Computed values

Crystal  Symmetry  Case  Method  Remark  Result
CdTe$_{3}$Zn$_{2}$  Cc  Tl incorporated on the Cd sublattice, substituted fraction x = 1/6  M08-HX  -  total spin magnetic moment of the cell 1 μ_B; largest single-site spin moment (m$_{max}$) 0.241 μ_B
Ag$_{2}$Co$_{3}$Cu$_{2}$(11$\bar{2}$0) surface  R3m  d$_{slab}$ = 6.5 Å  PBEsol  -  calculated VBM–CBM gap 0.00 eV
Y3GaO  Cmcm  -  r2SCAN  -  atomic volume 21.2 Å^3/atom
Mo$_{4}$TaTi(100) surface  Cmmm  d$_{slab}$ = 8.9 Å  r2SCAN+SOC  doubtful  density of states within about 0.2 eV of the Fermi energy 0.789 states/eV per atom
ZrSnS2Se2  C2/m  -  HSE06+D3  -  unit cell dimension a 13.92 Å; cell parameter along the b axis 3.714 Å; unit cell dimension c 6.553 Å; density 4.731 g/cm3; mean NN distance 2.603 Å; conventional-cell β 116.5 degrees
ordered Si$_{0.5}$Ge$_{0.5}$(001) surface  Pnnm  7.9-Å-thick slab passivated with hydrogen  r2SCAN  -  CBM depth below vacuum 3.27 eV
ScHfZr6  Amm2  V substituting for Hf, 1 in 4  PBEsol  -  density of states within about 0.4 eV of the Fermi energy 1.072 states/eV per atom
Pd5Ni2  I4/mmm  (100) surface, 6.7 Å film  HLE17  -  net spin moment 0.42 Bohr magnetons per atom